Computed values

Compound, Space group, Method, Remark, net spin moment [μB per atom]
LaNb3O6, P6322, r2SCAN, -, 0.0
Ga5PSb4, "I-4, No. 82", r2SCAN, -, 0.0
CTcV2, "R-3m, No. 166", r2SCAN, -, 0.0
SbSiTe3, P-31c, HSE06+D3, -, 0.0
trirutile Al2O6Te, -, HSE06, -, 0.0
BeK2Na2P2, "R-3m, No. 166", r2SCAN, -, 0.0
HoLiMgN4W, "Pc, No. 7", r2SCAN, 4f moments left out, 0.0
GeMg4Ni, "Cmce, No. 64", r2SCAN, -, 0.0
Cu7NaSe8Ti2, "P-4m2, No. 115", r2SCAN, -, 0.0
full-Heusler Ru2SnTi, -, r2SCAN, -, 0.0
Fe2GaNiTe2, "P6_3/mmc, No. 194", r2SCAN, -, 0.0
FeGe9Mn10N20, "I-4, No. 82", r2SCAN, -, 0.1